Formula, Symmetry, Theory, Result
OsCl5, P-1, r²SCAN+rVV10, density 4.19 g/cm³; energy above competing phases -55 meV/atom; cohesive energy 3.17 eV/atom
triclinic GeMoP6Si, "P1, triclinic", HSE06, calculated least direct gap 0.88 eV
tetragonal RuZr4, "I4/m, tetragonal", PBEsol+DMFT at 600 K with a fixed double counting, "magnetic ions' share of the states at the poorer edge of the gap by DMFT, taken as 0 if there is no gap or a wide band sets it 0.00 %"
orthorhombic NiO6RuSb, "Cmmm, orthorhombic", r²SCAN+U, volume 10.9 Å³/atom